Computed values

## clean CoSi2(111) terminated by a Si-Co-Si trilayer, reaction MoCl5 → MoCl4* + Cl* at a full inhibitor layer of butanethiol (bound by BuSH → C4H9S* + H*; 3.6 per nm²), 1.10 nm² surface unit cell, gas-phase pressure of 10 Pa
transition-state theory on optB88-vdW//r2SCAN+rVV10 results
remark: not checked against measurements; a product has no bond to the surface, and might desorb; each molecule is taken to wait as the bound ion; from a constrained structure, not a true saddle; with estimated vibrations
log10 of the reverse rate constant in s⁻¹ (400 °C): 11.4

## amorphous HfO2 with 6.7 OH per nm², tetrakis(dimethylamido)hafnium adsorbed on a full inhibitor layer of FC6H4NH2 (bound by FC6H4NH2 + OH* → C6H5NF* + H2O; 3.3 per nm²), less one molecule per cell,, 1.19 nm² cell
transition-state theory on r2SCAN+rVV10 results
remark: not checked against measurements; one patch of a glass that a learned potential made; with estimated vibrations
Arrhenius activation energy of molecular desorption (250 °C): 1.08 eV
log10 of the prefactor of molecular desorption in s⁻¹ (250 °C): 19.1
log10 of the rate constant of molecular desorption in s⁻¹ (150 °C): 6.3
log10 of the rate constant of molecular desorption in s⁻¹ (250 °C): 8.7
log10 of the rate constant of molecular desorption in s⁻¹ (350 °C): 10.4

## OH-terminated amorphous SiO2 (4.1 OH nm⁻²), reaction O-[C3H9Si]* + Cu(hfac)2 → O-Cu(hfac)* + [C3H9Si]hfac (Cu(hfac)2 = bis(hexafluoroacetylacetonato)copper) at a full inhibitor layer of (dimethylamino)trimethylsilane (bound by SiMe3(NMe2) + H* → SiC3H9* + C2H7N; 2.8 per nm²), less one molecule per cell,, 1.45 nm² surface unit cell, gas-phase pressure of 10 Pa
transition-state theory on HSE06-D3(BJ)//r2SCAN+rVV10 results
remark: not checked against measurements; from a constrained structure, not a true saddle; one patch of a glass that a learned potential made; the slab has a lower form; with estimated vibrations
log10 of the net rate per site in s⁻¹, ignoring competing reactions (150 °C): -21.4
log10 of the net rate per site in s⁻¹, ignoring competing reactions (250 °C): -17.8
log10 of the net rate per site in s⁻¹, ignoring competing reactions (350 °C): -15.3

## native oxide of Co metal (wurtzite CoO(0001) model, 5.7 bridging OH groups per nm²), reaction O-H* + MoO2Cl2 → O-MoO2Cl* + HCl at a full inhibitor layer of aniline (bound by aniline + OH* → C6H6N* + H2O; 3.6 per nm²), less one molecule per cell,, 1.40 nm² surface unit cell, gas-phase pressure of 10 Pa
transition-state theory on r2SCAN+rVV10 results
remark: not checked against measurements; the reference layer relaxed to a lower form; with estimated vibrations
log10 of the net rate per site in s⁻¹, ignoring competing reactions (250 °C): -0.3
log10 of the net rate per site in s⁻¹, ignoring competing reactions (400 °C): 2.5
log10 of the net rate per site in s⁻¹, ignoring competing reactions (550 °C): 3.6

## NH2/NH-terminated amorphous Si3N4 (4.3 NH2/nm², 4.3 NH/nm²), reaction N-[C6H12BO2]* + HfCl4 → N-HfCl3* + [C6H12BO2]Cl at a full inhibitor layer of pinacolborane (bound by HBpin + H* → BC6H12O2* + H2; 1.7 per nm²), 1.16 nm² surface unit cell, gas-phase pressure of 10 Pa
transition-state theory on r2SCAN+rVV10 results
remark: not checked against measurements; an unconfirmed saddle; its edge-sharing tetrahedra may be unusually reactive; one patch of a glass that a learned potential made; the slab has a lower form; with estimated vibrations
log10 of the net rate per site in s⁻¹, ignoring competing reactions (150 °C): -7.8
log10 of the net rate per site in s⁻¹, ignoring competing reactions (250 °C): -3.8
log10 of the net rate per site in s⁻¹, ignoring competing reactions (350 °C): -2.1

## clean (100)-oriented TiN surface, reaction RuCpEt(CO)2 → Ru(C5H5)Et(CO)* + CO* (RuCpEt(CO)2 = dicarbonyl(cyclopentadienyl)(ethyl)ruthenium) at a full inhibitor layer of acetylacetone (enol) (bound by Hacac → C5H7O2* + ½ H2; 3.4 per nm²), 1.78 nm² surface unit cell, gas-phase pressure of 10 Pa
transition-state theory on rev-vdW-DF2//r2SCAN+rVV10 results
remark: not checked against measurements; from a constrained structure, not a true saddle; its electronic state is in doubt; the final products' energy is unknown; with estimated vibrations
log10 of the net rate per site in s⁻¹, ignoring competing reactions (150 °C): -48.2
log10 of the net rate per site in s⁻¹, ignoring competing reactions (250 °C): -39.4
log10 of the net rate per site in s⁻¹, ignoring competing reactions (350 °C): -33.4

## Si0.5Ge0.5(100) with Si–Ge dimers each carrying OH on the Si and H on the Ge, the OH alternating sides along the row, MoO2Cl2 adsorbed on a full inhibitor layer of (dimethylamino)trimethylsilane (bound by SiMe3(NMe2) + H* → SiC3H9* + C2H7N; 3.3 per nm²), less one molecule per cell,, lateral cell area: 1.22 nm²
HSE06-D3(BJ)//r2SCAN+rVV10 results
remark: not checked against measurements; one random arrangement of the alloy
molecular adsorption energy (negative if bound): -0.95 eV

## bare C54 TiSi2(001) surface, reaction C6H6N* + H2O → aniline + OH* at a full inhibitor layer of aniline (bound by aniline → C6H6N* + H*; 4.5 per nm²), lateral cell area: 1.57 nm²
r2SCAN+rVV10 results
remark: this method missed its lab check on layers' densities and losses; a higher saddle may lie on the way; a lower path may exist; the saddle may be that of another motion; the slab has a lower form
activation barrier (from the adsorbed state): 0.97 eV
transition-state energy (relative to the separated reactants): 0.04 eV

## bare Mo(110), reaction [C8H17O3P]H* + MoO2Cl2 → [C8H17O3P]MoOCl2(OH)* at a full inhibitor layer of octylphosphonic acid (bound by OctPO3H2 → PC8H18O3* + ½ H2; 5.9 per nm²), less one molecule per cell,, 1.54 nm² cell, gas at 10 Pa
transition-state theory on optB88-vdW//r2SCAN+rVV10 results
remark: not checked against measurements; an unconfirmed saddle; other bonds change too; the reference layer relaxed to a lower form; with estimated vibrations
log10 of the rate constant of the reaction from the adsorbed state in s⁻¹ (400 °C): 3.4

## clean (100) facet of Cu, reaction Hf(NMe2)4 → Hf(NMe2)3* + NMe2* (Hf(NMe2)4 = tetrakis(dimethylamido)hafnium) at a full inhibitor layer of butanethiol (bound by BuSH → C4H9S* + ½ H2; 5.9 per nm²), less one molecule per cell,, 1.01 nm² surface unit cell, gas-phase pressure of 10 Pa
transition-state theory on rev-vdW-DF2//r2SCAN+rVV10 results
remark: not checked against measurements; a surface atom is drawn up, over an unknown barrier; from a constrained structure, not a true saddle; its electronic state is in doubt; the reference layer relaxed to a lower form; with estimated vibrations
log10 of the rate constant of the reaction from the adsorbed state in s⁻¹ (250 °C): -30.8

## bare W(110), reaction MoF6 → MoF5* + F* at a full inhibitor layer of butanethiol (bound by BuSH → C4H9S* + ½ H2; 6.1 per nm²), less one molecule per cell,, 1.48 nm² cell, gas at 10 Pa
transition-state theory on optB88-vdW//r2SCAN+rVV10 results
remark: not checked against measurements; an unconfirmed saddle; the inhibitors move aside, over an unknown barrier; the reference layer relaxed to a lower form; with estimated vibrations
log10 of the reverse rate constant in s⁻¹ (400 °C): 8.8
log10 of the forward rate per site in s⁻¹, ignoring the reverse reaction (400 °C): 4.1

## OH-terminated amorphous Al2O3 (7.2 OH nm⁻²), reaction O-H* + SiH2Cl2 → O-SiH2Cl* + HCl, lateral cell area: 1.11 nm²
ωB97M-V//r2SCAN+rVV10 results
remark: r2SCAN+rVV10 missed its lab check on barriers; a lower path may exist; an adduct forms first, over the path's highest saddle; one patch of a glass that a learned potential made; the saddle covers only part of the step; the slab has a lower form
transition-state energy of an earlier step on adsorption (relative to the separated reactants): -0.46 eV

## clean (0001) facet of Co, reaction C4H10O3P* + H2 → BuPO3H2 + H* at a full inhibitor layer of butylphosphonic acid (bound by BuPO3H2 → PC4H10O3* + ½ H2; 5.4 per nm²), lateral cell area: 1.47 nm²
r2SCAN+rVV10 results
remark: this method missed its lab check on layers' densities and losses
transition-state energy (relative to the separated reactants): 0.86 eV
largest barrier from a minimum on the path itself: 0.83 eV
reaction energy (from the separated reactants to the adsorbed products): 0.19 eV
reaction energy (from the separated reactants to the separated products): 1.44 eV
desorption energy of the gaseous product: 1.24 eV

## clean (0001) facet of Ru, reaction Hf(MeCp)2Me2 → C14H19Hf* + H* (by C-H scission; Hf(MeCp)2Me2 = dimethylbis(methylcyclopentadienyl)hafnium) at a full inhibitor layer of butanethiol (bound by BuSH → C4H9S* + ½ H2; 5.7 per nm²), lateral cell area: 1.57 nm²
rev-vdW-DF2//r2SCAN+rVV10 results
remark: not checked against measurements; from a constrained structure, not a true saddle
transition-state energy (relative to the separated reactants): 5.71 eV
activation barrier (from the adsorbed state): 6.22 eV
shift of the transition-state energy by the inhibitor (inhibited less uninhibited surface, each at its best site): 7.81 eV

## bare Cu(111) versus methylated amorphous SiO2 (SiOCH model) with 2.8 Si-CH3 per nm² and 1.4 OH per nm², initial uptake of Si(NCO)4 with no inhibitor, precursor partial pressure 10 Pa
transition-state theory on optB88-vdW//r2SCAN+rVV10 (no better than guessing on published processes) results
remark: r2SCAN+rVV10 missed its lab check on sticking probabilities; first steps on ideal surfaces, not a film's selectivity; one patch of a glass that a learned potential made; the slab may have a lower form; this approach missed its lab check on selectivity; uptake on Cu(111) may be too high
log10 of the uptake rate on Cu(111) over that on SiOCH (150 °C): -1.2

## bare TaN(100) (cubic, distorted), reaction Hf(OiPr)4 → C12H27HfO4* + H* (by C-H scission, with the H going to the surface's N; Hf(OiPr)4 = tetraisopropoxohafnium), lateral cell area: 1.54 nm²
r2SCAN+rVV10 results
remark: a structure isn't fully relaxed; the ideal slab's distortion is peculiar to this cell
Bader charge of the reacting Ta atom at the transition state: 1.84 e
Bader charge of the reacting N atom at the transition state: -1.74 e
Bader charge of the reacting C atom at the transition state: -0.40 e
Bader charge of the reacting H atom at the transition state: 0.36 e